Crystal, Space group, System, Functional, Remark, Energy of formation [eV/atom]
Ti4PdCu, "Cmmm, No. 65", -, DFT-PBEsol, -, -0.3
CdTeSe2, "C2/m, No. 12", -, revTPSS, doubtful: it includes the strain energy of another functional's geometry, -0.2
Zr4CuAs, "P4/mcc, No. 124", -, MS-B86bl, doubtful: it includes the strain energy of another functional's geometry, -0.5
Nb5Cu, Cmmm, -, DFT (LDA), doubtful: it includes the strain energy of another functional's geometry, 0.1
Mg4ZnSiAl4, "Pmmm, No. 47", 1/1 superlattice, DFT-PBEsol, -, 0.0
ScRh2NiB, "P4/mmm, No. 123", -, DFT-PBEsol, -, -0.7
CsGeI3, "R3m, No. 160", -, PET-OMat-S (machine-learned potential), -, -1.0
In2H2SeS, P-1, 2 + 2 superlattice, DFT (LDA), doubtful: it includes the strain energy of another functional's geometry, -0.4